Formula	Symmetry	System	Method	Result
Co8MoNbTa2	P3m1, trigonal	ε_biax = +2.4% in the (0001) plane	DFT-PBE	cell length a 4.862 Å; unit cell dimension c 7.565 Å; theoretical density 10.96 g/cm³; mean distance to the closest neighbouring atom 2.486 Å; shortest Nb–neighbor distance in the first coordination shell 2.745 Å; distance from Nb to its farthest first-shell neighbor 3.000 Å
Ga4Ni3Pt	R3, rhombohedral	-	MACE-MPA-0 (machine-learned potential)	average volume per atom 13.4 Å³ per atom